Simulation summary

Calculations on orthorhombic Nb2TaMo in Pmmm (lattice fixed to that of Nb2WMo) with WC yield an electronic DOS in a window of about ±0.2 eV centered on the Fermi energy of 1.133 states/eV per atom and an average band velocity magnitude at EF of 5.413 10⁵ m/s. With MN15-L, we obtain for monoclinic Ca2O2Cl3 in C2/m (uniaxial strain ε = -2% along [100]) an electronic DOS in a window of about ±0.2 eV centered on the Fermi energy of 0.583 states/eV per atom. With AM05, we obtain for Mo4W5 in P-3m1 an electronic DOS in a window of about ±0.2 eV centered on the Fermi energy of 0.504 states/eV per atom. With DFT-PBEsol, we obtain for rhombohedral W2Co3Cu in R-3m an electronic DOS in a window of about ±0.2 eV centered on the Fermi energy of 1.308 states/eV per atom, a spin polarization near EF of -11.74 %, an isotropic shear modulus μ (Hill approximation) of 142.2 GPa, a Young's modulus (Voigt–Reuss–Hill average) of 367.2 GPa, a C11 of 508.5 GPa and a C12 of 201.5 GPa. With mBEEF, we obtain for tetragonal BaLu2Ag3 in P4/mmm an electronic DOS in a window of about ±0.2 eV centered on the Fermi energy of 0.566 states/eV per atom. Calculations on rhombohedral Ta2MoN3 in R32 with r2SCAN+SOC yield an electronic DOS in a window of about ±0.2 eV centered on the Fermi energy of 0.366 states/eV per atom. Calculations on orthorhombic Ti2Ga in Cmcm with HISS+SOC yield an electronic DOS in a window of about ±0.2 eV centered on the Fermi energy of 0.438 states/eV per atom. Calculations on orthorhombic ZrPdGeSi in Pmn21 with HSE12 yield an electronic DOS in a window of about ±0.2 eV centered on the Fermi energy of 0.143 states/eV per atom. With optB86b-vdW, we obtain for Sn2SSeTe2 in P3m1 an electronic DOS in a window of about ±0.2 eV centered on the Fermi energy of 0.359 states/eV per atom. With r2SCAN+SOC, we obtain for tetragonal Pt2Si in P4/nmm (remark: doubtful: the average over energy may be far from the value at the Fermi level itself, and can even change the other way) an electronic DOS in a window of about ±0.2 eV centered on the Fermi energy of 0.223 states/eV per atom. With rSCAN, we obtain for VPd2Au in P4/mmm (+0.75% uniaxial strain along [100]) an electronic DOS in a window of about ±0.2 eV centered on the Fermi energy of 0.841 states/eV per atom and an average band velocity magnitude at EF of 4.250 10⁵ m/s. With r2SCAN+rVV10, we obtain for hexagonal CoCN2 in P63/mmc an electronic DOS in a window of about ±0.2 eV centered on the Fermi energy of 0.329 states/eV per atom. With DFT-PBEsol, we obtain for trigonal Mg2EuAs2 in P-3m1 (biaxial ε∥ = -1.5%, (0001) plane) an electronic DOS in a window of about ±0.2 eV centered on the Fermi energy of 1.045 states/eV per atom, a spin polarization near EF of 98.67 %, a maximum local spin moment of 6.811 Bohr magnetons, a strain energy of 4.087 meV per atom and a mean in-plane normal stress in the tension-positive convention of -1.900 GPa. Calculations on cubic ScPdCdZn in F-43m with DFT-HSE06 yield an electronic DOS in a window of about ±0.2 eV centered on the Fermi energy of 0.479 states/eV per atom, an average band velocity magnitude at EF of 6.738 10⁵ m/s, an isotropic shear modulus μ (Hill approximation) of 21.28 GPa, a Young's modulus (Voigt–Reuss–Hill average) of 59.45 GPa, a C11 of 106.0 GPa and a C12 of 91.37 GPa. Calculations on tetragonal Ti2FeH2 in I4/mmm with DFT-PBEsol yield an electronic DOS in a window of about ±0.2 eV centered on the Fermi energy of 0.275 states/eV per atom, an isotropic shear modulus μ (Hill approximation) of 84.65 GPa, a Young's modulus (Voigt–Reuss–Hill average) of 219.7 GPa, a C11 of 358.3 GPa, a C12 of 70.86 GPa and a C13 of 116.3 GPa. Calculations on hexagonal NbIr3 in P63/mmc with DFT-HSE06 yield an electronic DOS in a window of about ±0.2 eV centered on the Fermi energy of 0.275 states/eV per atom.